Calculated properties

gaseous Pt(CH3)2(NH2)2(cod), cod: 1,5-cyclooctadiene by ωB97X-D3(BJ) → μ_tot 1.61 D
Al1 As1, C atom occupying an As lattice site next to a Te atom occupying an As lattice site, defect charge of 0 by r²SCAN (remark: such values missed their lab check; one k-point can split like atoms by about 0.3 eV) → ΔEB(As 3d) relative to the perfect crystal (initial state, mean of 2 atoms 4.4 Å from the defect centre) -0.09 eV, ΔEB(As 3d) relative to the perfect crystal (initial state, mean of 4 atoms 5.2 Å from the defect centre) -0.12 eV, initial-state As 3d BE shift vs. pristine bulk (one atom, 5.9 Å from defect center) -0.13 eV, initial-state As 3d BE shift vs. pristine bulk (one atom, 6.1 Å from defect center) 0.15 eV
the aqueous cleavage of the Si-Cl bond of Si(SiH3)3-Cl (a cluster model of silicon after a halogen's etch) by water, no further explicit waters, etchant at 1 mol/L, direct path with no adduct by PBE0-D3(BJ)/SMD//B3LYP-D4 (remark: this method missed its lab check; the change with temperature is unreliable) → base-10 logarithm of the per-bond Eyring rate (s⁻¹) in neat water at 80 °C -3.7, base-10 logarithm of the per-bond Eyring rate (s⁻¹) in neat water at 160 °C -1.5
MoF6(ads) on clean Ta(110), coverage 0.81 per nm², reacted: split into MoF4 (on Ta) and 2 × F (on Ta), 2 Mo-F bonds opened by vdW-DF2 (remark: the same calculation in r2SCAN+rVV10 missed its lab check; other products may be lower) → reactive chemisorption energy, gas-phase reference (negative = exothermic) -6.92 eV
Al1 N1, Al on the N site, overall spin moment 1 μB when the defect charge is +3, 0 μB when it is +2, metastable arrangement when it is +2 by r2SCAN + one-dimensional multiphonon theory with HSE06 coupling (remark: one charge is never the lowest (negative U); other routes probably dominate; such values missed their lab check badly, and real capture can be far faster) → σn(T = 300 K) for direct multiphonon capture of an electron at a defect of charge +3 4e-23 cm²
bare (110) surface of rutile GeO2, recoil ejection of Ge from the surface, primary knock-on atom Ge, 1.48 Å deeper than the outermost atom, 5 Ge–O bonds to the slab, directed along the normal toward vacuum, 1.07 nm² cell, 0 K by r2SCAN molecular dynamics (remark: not checked against measurements; from the kinematics of one elastic head-on hit from behind, so not a sputtering threshold) → minimum He ion energy needed to transfer the threshold recoil energy 77.9 eV, minimum Ne ion energy needed to transfer the threshold recoil energy 22.7 eV, minimum Ar ion energy needed to transfer the threshold recoil energy 16.8 eV, minimum Kr ion energy needed to transfer the threshold recoil energy 15.5 eV, minimum Xe ion energy needed to transfer the threshold recoil energy 16.8 eV, electron beam energy at the knock-on threshold 374 keV
HfZrO4 [Pc], W on Hf's site next to Y on Zr's site, polar orthorhombic phase, Hf and Zr in alternate (001) planes, charge -1, spin 1, about C1 symmetry, nucleus: W with 7 O at 1.96 to 2.28 Å, part of the defect and with the most spin by PBEsol on HSE06 geometries → site spin magnetisation (Voronoi-cell integration) 1.366 electrons
Si-Si bond oxidation by H2O2 in water (silicon cluster model SiH2(SiH3)-SiH3), 1 extra explicit H2O, 1 M etchant, multistep oxidation by ωB97M-V/SMD//B3LYP-D4 (remark: this method missed its lab check) → ΔG of the reactant complex vs. separated reactants (25 °C) 26.7 kJ/mol, relative Gibbs energy of TS1 (Si-O formation, 25 °C, separated reactants taken as zero) 136.6 kJ/mol, G(intermediate) − G(separated reactants) with the bond still intact at 25 °C 132.0 kJ/mol, relative free energy ΔG of transition state 2 (Si–O formation with rupture of Si–Si and O–O) at 25 °C with the separated reactants taken as zero 137.1 kJ/mol, G(product complex) − G(separated reactants) at 25 °C -465.6 kJ/mol
initially clean Cu(110) with 5.6 N atoms added per nm², recoil ejection of N from the surface, outermost N atom with 4 N-Cu bonds to the surface, 5.747 eV recoil along the outward surface normal, 0.72 nm² cell, 0 K, single trajectory by r2SCAN molecular dynamics → change in potential energy ΔU at t = 6.21 fs 0.91 eV, change in potential energy ΔU at t = 13.36 fs 2.49 eV, change in potential energy ΔU at t = 21 fs 3.77 eV, change in potential energy ΔU at t = 34.05 fs 4.50 eV, change in potential energy ΔU at t = 50.71 fs 4.95 eV, change in potential energy ΔU at t = 73.17 fs 5.39 eV
monoclinic HfO2 [P21/c, #14], C atom occupying an O lattice site next to a Lu atom occupying a Hf lattice site, lowest-energy configuration for each charge state by HSE (remark: the supercell may bias an open shell's anisotropy; its two charges lie on unlike sites or axes; not checked against measurements) → thermodynamic transition level ε(+3/+2) relative to the valence band maximum at a hydrostatic volumetric strain of -1.5% 2.556 eV, thermodynamic transition level ε(+3/+2) relative to the valence band maximum at a hydrostatic volumetric strain of +1.5% 2.812 eV, defect level E(+3/+2) − Ev, (001) biaxial strain of -2% 2.645 eV, defect level E(+3/+2) − Ev, (001) biaxial strain of +2% 2.723 eV, CTL (+3/+2) referenced to the valence band edge at -1% strain, uniaxial loading along [100] 2.704 eV, CTL (+3/+2) referenced to the valence band edge at +1% strain, uniaxial loading along [100] 2.658 eV
an O vacancy with added H near the interface of Al2O3 on In-terminated InAs(001), 0.4 Å into the amorphous Al2O3 from interface 1, the upper cation-terminated (001) face of InAs against Al2O3 by HISS (remark: one site in one model; not checked against measurements) → binding energy of H relative to a free H atom (positive if bound), charge state 0 before and after binding 2.25 eV
β-Si3N4(10-10) with 4.5 NH2 and 4.5 NH per nm², etch step (*N)3SiF + HF(g) → (*N)2SiF2 + *NH (HF breaking the Si-N back bond, with a neighbouring group of the surface as the proton's relay), 1.32 nm² cell by transition-state theory on r2SCAN+rVV10 (remark: this method missed its lab check on barriers) → log10 of the rate of passage through the TS in s⁻¹ per free site from the gas-phase reactant at 1 Torr and 250 °C -7.5, log10 of the rate of passage through the TS in s⁻¹ per free site from the gas-phase reactant at 1 Torr and 600 °C -3.4, log10 of the rate constant in s⁻¹ for reaction from the adsorbed state at 25 °C -20.8, log10 of the rate constant in s⁻¹ for reaction from the adsorbed state at 250 °C -6.5, log10 of the rate constant in s⁻¹ for reaction from the adsorbed state at 600 °C 1.2
gaseous In(NCO)3, name: tris(isocyanato)indium by binary-encounter-Bethe (BEB) theory on G0W0 levels//ωB97X-D3(BJ) (remark: not checked against measurements) → total electron-impact ionization cross section at 100 eV 17.1 Å², total electron-impact ionization cross section at 200 eV 14.8 Å², total electron-impact ionization cross section at 500 eV 9.32 Å², total electron-impact ionization cross section at 1000 eV 5.83 Å²
ZnTe:As (F-43m, [As] = 1.1×10²¹ cm⁻³, 6.25% of the Te sublattice), regular array of uncharged dopant atoms, r2SCAN+rVV10-optimized cell of the undoped host, spin-orbit effects omitted by HSE06 on r2SCAN geometries (remark: this method missed its lab check) → shift of the absorption onset to higher energy on adding as many holes to the rigid bands of the undoped host 0.465 eV, conductivity effective mass of the undoped host with the same number of holes in the rigid-band model 0.533 m_0, bare plasma frequency ωp of the pristine host under rigid-band p-type doping to the same carrier density 1.70 eV
amorphous InGaZnO4 capped with amorphous SiO2, O atom (bonded to 1 Si at 1.59 Å and 1 Zn at 1.88 Å with an angle of 134°; 1.7 Å from the defect's centre; 0.7 Å into the amorphous InGaZnO4 from the interface) at interstitial H (charge +1; 2.5 Å into the amorphous InGaZnO4 from the interface) in a stack by PBEsol ΔSCF on HSE06 geometries (remark: atoms' shifts narrowly missed their lab check; one small model of the interface) → O 1s BE shift vs. the same atom without the defect 0.51 eV, O 1s initial-state shift referenced to the same atom without the defect 0.63 eV, final-state term of ΔEB(O 1s) relative to the same atom in the defect-free model -0.12 eV
amorphous InGaZnO_x (In/Ga/Zn molar ratio 10/1/1), O atom (bonded to 3 In at 2.05 to 2.12 Å), non-defective cell, melt-quench realization 6 by HSE06 on r2SCAN geometries (remark: such values missed their lab check; a learned potential made the glass) → ¹⁷O quadrupolar coupling constant C_Q 4.67 MHz